According to r2SCAN ΔSCF on r2SCAN+rVV10 geometries, a C atom (in C9H17N2Zr; bonded to 3 H and N; one of 4 alike) of reacted ZrCp(NMe2)3 (split into C9H17N2Zr (on Al and N) and C2H6N (on Al)) on pristine AlN (10-10) facet (adsorbate coverage of 0.59 per nm²) (remark: not checked against measurements; other products may be lower) has a ΔE_B(C 1s) vs. gas-phase CpZr[N(CH3)2]3 (C bonded to 3 H and N) of -0.29 eV, an initial-state part of the C 1s shift (relative to C bonded to 3 H and N in gaseous ZrCp(NMe2)3) of 0.80 eV and a screening contribution to the C 1s CLS vs. C bonded to 3 H and N in gas-phase cyclopentadienyl tris(dimethylamido)zirconium of -1.09 eV.

According to r2SCAN on r2SCAN+rVV10 geometries, a surface O atom (bonded to H and 2 Al, and to Co of the adsorbate; donating an H bond to O; 0.1 Å above the adsorbate-free surface's top heavy atom; one of 2 alike) beside the adsorbed product of the step O-H* + CoCp2 → O-Co(C5H5)* + CpH on hydroxyl-terminated α-Al2O3(0001) at a bridging OH coverage of 15.3 nm⁻² (adsorbate coverage of 0.73 per nm²) (remark: the program warned about the relaxation's electronic state; the product may have lower forms) has an O Bader charge (ground state) of -1.46 e and a Bader charge on core-ionised O, counting the hole's positive charge of -0.91 e.

According to LAK on r2SCAN geometries, an In atom (bonded to 6 O; 3.71 Å from the defect) at an O vacancy holding one H (charge -1; as H on metal; the missing O was bonded to 2 In and 1 Ga; nearest metals In at 1.6 Å, In at 2.1 Å, Ga at 2.4 Å, Zn at 3.6 Å and In at 3.9 Å) in amorphous In-Ga-Zn oxide (In:Ga:Zn = 10:1:1) (remark: such values missed their lab check, which had only other elements; a learned potential made the glass; it may ionize in a larger cell; metals trap two of the electrons, and in HSE06 such forms are almost never as stable as charge +1) has a QCC C_Q for In-115 of -147 MHz.

At the PBEsol ΔSCF on r2SCAN+rVV10 geometries level, a C atom (in a molecule with no bond to the surface; bonded to H and 2 C; one of 2 alike) of intact adsorbed thiophene on amorphous HfO2 with 6.7 OH groups/nm² (adsorbate coverage of 0.84 per nm²) (remark: its lab check passed, but had no case like this; one small patch, and a learned potential made the glass) shows a C 1s BE (vs. E_vac of the adsorbate-free surface, one-point calibration to experiment) of 289.42 eV.

According to r²SCAN, the Al–P complex (AlGe–PGe) in alpha-quartz germania in No. 152 (charge 0, C1 symmetry, local vibrational mode: the highest of 12, mainly a stretch of O-P) has a squared amplitude of the normalised mass-weighted eigenvector on one O atom at a distance of 1.50 Å from the defect P of 0.60, a fraction of the mode's kinetic energy localized on the defect's P atom of 0.35 and a vibration angle of the defect's P atom with respect to the c-axis of 67 degrees.

According to rev-vdW-DF2, the band of the umbrella of CH3 bonded to Ga (2 modes per cell) at the reacting site after the step Hf-O-H* + GaMe3 → Hf-O-GaMe2* + CH4 (earlier: HfCl4 binds at O-H and loses Cl as HCl, then H2O replaces the grafted group's Cl with OH, releasing HCl (three times)) on α-cristobalite SiO2(101) with 4.9 single silanols per nm² (1.6 nm² cell) (remark: such values missed their lab check in r2SCAN+rVV10; the product may have lower forms) has an intensity-weighted ⟨ν̃_harm⟩ of 1191 cm⁻¹.

At the PBEsol at r2SCAN's lattice level, the Be–Li complex (Be_Ga–Li_i) in beta-gallium(III) oxide (Cs-symmetric center with net charge 0 at a 4-coordinated gallium position) shows an average Be–O bond length over 3 bonds to the defect Be of 1.572 angstrom and a d_min(Li–O) at the defect of 1.780 angstrom.

According to PBEsol on r2SCAN geometries, In migration by the vacancy mechanism in MoP in P-6m2 (on Mo's site, paired with a vacancy of Mo) (remark: not checked against measurements; a structure wasn't relaxed in its final electronic state) has a solute–vacancy binding energy (positive = attractive) of 0.37 eV.

At the r²SCAN level, Ta-doped Zn2SnO4 (P4122) with 6.25% of the Sn sites substituted (7.7×10²⁰ cm⁻³) (periodic dopants in charge state q = 0, undoped lattice parameters from r2SCAN, w/o SOC) (remark: the same calculation in HSE06 missed its lab check) shows a ΔE_BM (pristine host, rigid-band model, equal electron density) of 0.963 eV, an optical effective mass of the undoped host in the rigid-band approximation at the same electron concentration of 0.399 m0 and a ħω_p (unscreened, undoped host in the RBA, equal electron density) of 1.63 eV.

According to transition-state theory on RPBE with r2SCAN+rVV10's prefactor, a single Sb adatom on Ta(100) (remark: the same calculation in r2SCAN+rVV10 missed its lab check on barriers) has a hop frequency per pathway in the easiest direction at 25 °C of 9.4e-18 s⁻¹, a hop frequency per pathway in the easiest direction at 100 °C of 8.6e-12 s⁻¹, a hop frequency per pathway in the easiest direction at 250 °C of 5.4e-05 s⁻¹ and a hop frequency per pathway in the easiest direction at 400 °C of 0.32 s⁻¹.

At the rev-vdW-DF2//r2SCAN+rVV10 level, the reaction SnH2* → SnH* + H* (decomposition of an adsorbed fragment; the group's H moves to a surface Ge atom that is bonded to its site) bridging neighbouring atoms of two dimers in one row (Si and Si) on otherwise clean Si0.5Ge0.5(001)-(2×1) coherently strained to Si (−2.0% strain) (2.36 nm² simulation cell) (remark: r2SCAN+rVV10 missed its lab check on barriers; a state with two lone dangling bonds may have a lower, spin-polarized form; one random arrangement of the alloy) shows a forward activation energy of 0.51 eV and a backward reaction barrier of 0.68 eV.

According to rev-vdW-DF2, the band of the Ta-Cl stretch of Cl bonded to Mo and Ta (mixed with the symmetric Mo-Cl stretch of Cl bonded to three Mo; one mode per cell) at the reacting site after the step TaCl5 → TaCl4* + Cl* on bare Mo(110) (1.1 nm² cell) (remark: the product may have lower forms) has an average bond length for the stretching mode of 2.427 angstrom.

At the BEEF-vdW on rev-vdW-DF2 geometries level, an ordered monolayer of the carboxylic acid C5H10O2 (R-COOH → RCOO* + H*, R = butyl, H* on a surface anion) on uncovered (110) surface of TiO2 with the rutile structure (molecular coverage 3.49 nm⁻², 2 per periodic cell) (remark: this kind of calculation missed its lab check; sensitive to the slab's thickness; such changes were mostly too negative; protons moved, so the layer isn't quite the equation's product) shows a work function shift ΔΦ on coating (vacuum-level step, excluding band bending) of -1.70 eV.

According to r2SCAN with semicore states, a Ga atom (bonded to 4 O at 1.83 to 1.95 Å) in amorphous In-Ga-Zn oxide (In:Ga:Zn = 2:3:1) (defect-free, quenched sample 6) (remark: such values missed their lab check; a learned potential made the glass) has a ⁷¹Ga quadrupolar coupling constant C_Q of 22.7 MHz.

According to r2SCAN molecular dynamics, the recoil ejection of Si from the surface of a-Si3N4 with NH2 and NH (reconstructed) + 3.4 HF nm⁻² (kick along the outward normal to the Si atom and not to its ligands, which has 3 Si-N and 1 Si-F bonds to the surface or its ligands and lies 2.02 Å below the highest atom, 1.16 nm² cell at 0 K, one trajectory after a recoil of 19.0 eV) (remark: a learned potential made the glass) has a change in potential energy ΔU at t = 11.15 fs of 7.59 eV, a change in potential energy ΔU at t = 23.89 fs of 11.37 eV, a change in potential energy ΔU at t = 38 fs of 13.63 eV, a change in potential energy ΔU at t = 54.08 fs of 12.94 eV, a change in potential energy ΔU at t = 72.73 fs of 13.05 eV and a change in potential energy ΔU at t = 91.89 fs of 15.61 eV.

At the HISS level, Pt at the Zr position (PtZr) in baddeleyite (zirconium dioxide) (net spin moment: 1 μB for charge -1, 0 μB for charge -2, metastable defect configuration for charge -2) (remark: one charge is never the lowest (negative U)) shows a ΔQ (-1/-2) of 2.71 amu^½ Å and a ΔR_max between charge states -1 and -2 of 0.39 angstrom.